Within PBEsol, ZrAl₂BaO₆ (space group P4/mmm) is found to have a hole effective mass (harmonic mean over directions) of 1.873 m₀.

Within PBE0, YAlO2S (space group P4mm) (-3.6% biaxial strain in the (001) plane) is found to have a computed minimum direct band gap of 5.321 eV and an optical transition energy (median) of 10.18 eV.